Within r²SCAN, trigonal VNb$_{3}$C$_{3}$Si in P3m1 (-1% uniaxial deformation along [1$\bar{1}$00]) is found to have a mean transverse strain of 0.331 %. trigonal Cu$_{2}$Co$_{2}$PtIr in P3m1 (+0.5% uniaxial deformation along [0001]) was studied in GGA-PBEsol, where its mean transverse strain equals -0.099 %. Within GGA-PBEsol, rhombohedral Li$_{2}$Sb$_{2}$O$_{3}$Te$_{3}$ in R3 (-2% uniaxial deformation along [0001]) is found to have a mean transverse strain of 0.490 %. tetragonal SnTiPb$_{2}$O$_{6}$ in P4mm (-1% uniaxial deformation along [110]) was studied in rVV10, where its mean transverse strain equals 0.633 %. Within PBE+D3(BJ), HfSSe in P3m1 (+2% uniaxial strain along [11-20]) is found to have a mean transverse strain of -0.369 %. rhombohedral Cr$_{3}$TiO$_{6}$ in R3 (+1% uniaxial deformation along [1$\bar{1}$00]) was studied in GGA-PBEsol, where its mean transverse strain equals -0.341 %. rhombohedral Al$_{5}$BN$_{6}$ in R3 (+2.4% uniaxial deformation along [0001]) was studied in GGA-PBEsol, where its mean transverse strain equals -0.452 %. Within GGA-PBEsol, Hf2Ta3C5 in R-3m (-1% uniaxial strain along [1-100]) is found to have a mean transverse strain of 0.221 %. Within GGA-PBEsol, tetragonal VTiCN in P4/mmm (+2% uniaxial deformation along [001]) is found to have a mean transverse strain of -0.306 %. rhombohedral ZnMo$_{3}$Ta$_{3}$Ge in R3 (+2.4% uniaxial deformation along [0001]) was studied in GGA-PBE, where its mean transverse strain equals -0.778 %. Within GGA-PBE, CoNiCu in P3m1 (-1.6% uniaxial strain along [11-20]) is found to have a mean transverse strain of 0.476 %. Within PBE+D3(BJ), trigonal PtSnHfSe$_{6}$ in P3m1 (+2% uniaxial deformation along [1$\bar{1}$00]) is found to have a mean transverse strain of -0.679 %. delafossite AgAlO2 in R-3m (-3.6% uniaxial strain along [0001]) was studied in GGA-PBEsol, where its mean transverse strain equals 0.843 %. Within GGA-PBEsol, CuAu-ordered InAlAs$_{2}$ in P$\bar{4}$m2 (-0.8% uniaxial deformation along [110]) is found to have a mean transverse strain of 0.285 %. tetragonal InS in I4/mcm (+1.5% uniaxial deformation along [001]) was studied in GGA-PBE, where its mean transverse strain equals -0.346 %. tetragonal Au$_{2}$K$_{3}$Rb$_{3}$O$_{2}$ in P$\bar{4}$m2 (-2.4% uniaxial deformation along [110]) was studied in GGA-PBE, where its mean transverse strain equals 0.666 %. tetragonal FeLaSi in P4/nmm (-3% uniaxial deformation along [001]) was studied in GGA-PBEsol, where its mean transverse strain equals 0.474 %. Within GGA-PBEsol, rhombohedral InLiO$_{2}$ in R$\bar{3}$m (-1.5% uniaxial deformation along [0001]) is found to have a mean transverse strain of 0.208 %. Within GGA-PBE, hexagonal ZrHfN$_{2}$ in P$\bar{6}$m2 (-0.5% uniaxial deformation along [1$\bar{1}$00]) is found to have a mean transverse strain of 0.109 %. Within GGA-PBEsol, tetragonal HfO$_{2}$ (+1% uniaxial deformation along [001]) is found to have a mean transverse strain of -0.108 %. hexagonal SnInTa$_{2}$S$_{4}$ in P$\bar{6}$m2 (+1.5% uniaxial deformation along [0001]) was studied in GGA-PBEsol, where its mean transverse strain equals -0.135 %. Within PBE+D3(BJ), tetragonal BiPrTe$_{2}$Cl$_{2}$ in P4mm (+1% uniaxial deformation along [110]) (remark: doubtful: the cells may be in different spin or electronic states, so their differences needn't come from the stated change) is found to have a mean transverse strain of -0.112 %. Ga4Al2P3As3 in P3m1 (-0.5% uniaxial strain along [11-20]) was studied in r²SCAN, where its mean transverse strain equals 0.111 %. Within GGA-PBEsol, rhombohedral CoIr in R$\bar{3}$m (+1.2% uniaxial deformation along [0001]) is found to have a mean transverse strain of -0.193 %.